Compound, Symmetry, System, Functional, Remark, Result
Hf₂MoPt, No. 123, "neutral platinum on the hafnium site, 32-atom cell, chemical potentials of the pure elements", vdW-DF2, doubtful: it includes the strain energy of another functional's geometry, defect formation enthalpy ΔHf 0.40 eV
MgZrSb, -, "(100) slab, thickness ≈ 11 Å, indices referred to the ordered cell", DFT-r2SCAN, -, DOS within ~0.2 eV of EF 0.420 states/eV per atom
V₅Mo₃, No. 123, "hafnium on the molybdenum site (site 2 of 2), 1-in-12 replacement", DFT-r2SCAN, -, length of lattice vector a 3.055 Å; unit-cell parameter c 12.18 Å; mean dopant-site bond length (CN = 8) 2.719 Å; atomic volume change ΔΩ/Ω0 1.286 %
Cu₄Ge₂SeS₅, No. 1, -, r²SCAN+D3(BJ)-ATM, -, "energy of mixing ΔE_mix (reference states: Cu₂GeSe₃ and Cu₂GeS₃, both in space group Cc) 7.949 meV atom⁻¹"
HfMo₂N₃, No. 182, "neutral hafnium on the molybdenum site (site 2 of 2), 36-atom cell, chemical potentials of the pure elements", DFT-PBEsol, -, defect formation enthalpy ΔHf -1.64 eV
Ni₁₂ZnGe₃, No. 229, -, DFT-PBEsol, -, net magnetic moment μ 0.10 Bohr magnetons per atom
Ir₄CuAuZn₆, No. 12, -, DFT-r2SCAN, -, bulk modulus 195 GPa
Li₂IrBr₆, No. 148, -, optPBE-vdW, -, average volume per atom 25.5 Å³/atom